{"formula": "amorphous In-Ga-Zn-O (In:Ga:Zn = 10:1:1)", "case": "In atom (bonded to 6 O at 2.12 to 2.43 Å), sample 5, generated by quenching, no defect introduced", "xc": "LAK on r2SCAN geometries", "remark": "such values missed their lab check, which had only other elements; a learned potential made the glass; the sign means little, as η is near 1", "quadrupole coupling C_Q of ¹¹⁵In [MHz]": -198}
{"formula": "amorphous In-Ga-Zn-O (In:Ga:Zn = 1:2:1)", "case": "In atom (bonded to 4 O and 1 H; to 5 O without the defect; 1.80 Å from the defect) at an O vacancy holding two H (charge 0; as two H on metals; the missing O was bonded to 1 In, 1 Ga and 1 Zn; nearest metals Zn at 1.8 Å, Ga at 2.1 Å, In at 2.6 Å, Ga at 3.1 Å and Ga at 3.2 Å)", "xc": "LAK on r2SCAN geometries", "remark": "such values missed their lab check, which had only other elements; a learned potential made the glass", "quadrupole coupling C_Q of ¹¹⁵In [MHz]": -236}
{"formula": "a-InZnO (In:Zn = 5:1)", "case": "In atom (bonded to 5 O; 1.90 Å from the defect) at an O vacancy (charge +2; the missing O was bonded to 3 In; nearest metals In at 1.9 Å, In at 2.0 Å, In at 2.2 Å, In at 3.7 Å and In at 3.9 Å)", "xc": "r2SCAN", "remark": "such values missed their lab check, which had only other elements; a learned potential made the glass", "quadrupole coupling C_Q of ¹¹⁵In [MHz]": -192, "field-gradient asymmetry η": 0.76}
{"formula": "amorphous In-Ga-Zn-O (In:Ga:Zn = 3:2:1)", "case": "In atom (bonded to 6 O; 2.67 Å from the defect) at interstitial H (charge +1; as a hydroxyl; nearest metals Ga at 2.4 Å, Zn at 2.4 Å, Zn at 2.6 Å, In at 2.6 Å and In at 2.7 Å)", "xc": "HSE06 on r2SCAN geometries", "remark": "such values missed their lab check, which had only other elements; a learned potential made the glass", "quadrupole coupling C_Q of ¹¹⁵In [MHz]": 268}
{"formula": "a-InZnO (In:Zn = 1:2)", "case": "In atom (bonded to 6 O; 2.69 Å from the defect) at interstitial H (charge +1; as a hydroxyl; nearest metals Zn at 2.4 Å, Zn at 2.5 Å, Zn at 2.6 Å, Zn at 2.7 Å and In at 2.7 Å)", "xc": "HSE06 on r2SCAN geometries", "remark": "such values missed their lab check, which had only other elements; a learned potential made the glass", "quadrupole coupling C_Q of ¹¹⁵In [MHz]": -196}
{"formula": "a-InZnO (In:Zn = 2:1)", "case": "In atom (bonded to 5 O; 3.49 Å from the defect) at interstitial H (charge -1; as a hydroxyl; nearest metals Zn at 2.5 Å, Zn at 2.6 Å, Zn at 2.6 Å, In at 2.7 Å and In at 2.8 Å)", "xc": "HSE06 on r2SCAN geometries", "remark": "such values missed their lab check, which had only other elements; a learned potential made the glass; it may ionize in a larger cell; metals trap two of the electrons, and in HSE06 such forms are almost never as stable as charge +1", "quadrupole coupling C_Q of ¹¹⁵In [MHz]": -207}
{"formula": "amorphous In-Ga-Zn-O (In:Ga:Zn = 5:1:6)", "case": "In atom (bonded to 5 O at 2.01 to 2.22 Å), sample 5, generated by quenching, no defect introduced", "xc": "r2SCAN with semicore states", "remark": "such values missed their lab check, which had only other elements; a learned potential made the glass", "quadrupole coupling C_Q of ¹¹⁵In [MHz]": 234}
{"formula": "amorphous In-Ga oxide (In:Ga = 1:2)", "case": "In atom (bonded to 6 O; 2.98 Å from the defect) at interstitial H (charge +1; as a hydroxyl; nearest metals Ga at 2.3 Å, In at 2.6 Å, In at 2.6 Å, Ga at 2.7 Å and Ga at 2.7 Å)", "xc": "r2SCAN", "remark": "such values missed their lab check, which had only other elements; a learned potential made the glass", "quadrupole coupling C_Q of ¹¹⁵In [MHz]": -322, "field-gradient asymmetry η": 0.50}
{"formula": "amorphous In-Ga-Zn-O (In:Ga:Zn = 3:1:1)", "case": "In atom (bonded to 5 O; to 6 O without the defect; 2.23 Å from the defect) at an O vacancy (charge +2; the missing O was bonded to 3 In and 1 Zn; nearest metals In at 2.2 Å, In at 2.4 Å, Zn at 2.7 Å, In at 2.7 Å and Zn at 2.9 Å)", "xc": "HSE06 on r2SCAN geometries", "remark": "such values missed their lab check, which had only other elements; a learned potential made the glass", "quadrupole coupling C_Q of ¹¹⁵In [MHz]": 231}
{"formula": "a-InGaZnO4 (cooling rate 3 K/ps)", "case": "In atom (bonded to 5 O; 3.53 Å from the defect) at interstitial H (charge -1; as H on metal; nearest metals In at 1.8 Å, Zn at 2.5 Å, Ga at 2.9 Å, In at 3.1 Å and Ga at 3.1 Å)", "xc": "LAK on r2SCAN geometries", "remark": "such values missed their lab check, which had only other elements; a learned potential made the glass; usually not the lowest form at this charge; includes a lasting rearrangement of the glass", "quadrupole coupling C_Q of ¹¹⁵In [MHz]": -260}
{"formula": "amorphous In-Ga oxide (In:Ga = 3:1)", "case": "In atom (bonded to 5 O; to 6 O without the defect; 3.77 Å from the defect) at an O vacancy holding one H (charge +1; as H on metal; the missing O was bonded to 4 In; nearest metals In at 1.9 Å, In at 2.3 Å, In at 2.6 Å, In at 2.8 Å and In at 3.3 Å)", "xc": "LAK on r2SCAN geometries", "remark": "such values missed their lab check, which had only other elements; a learned potential made the glass", "quadrupole coupling C_Q of ¹¹⁵In [MHz]": -181}
{"formula": "a-InGaO (In:Ga = 2:1)", "case": "In atom (bonded to 5 O at 2.07 to 2.13 Å), sample 8, generated by quenching, no defect introduced", "xc": "r2SCAN with semicore states", "remark": "such values missed their lab check, which had only other elements; a learned potential made the glass; the sign means little, as η is near 1", "quadrupole coupling C_Q of ¹¹⁵In [MHz]": 167}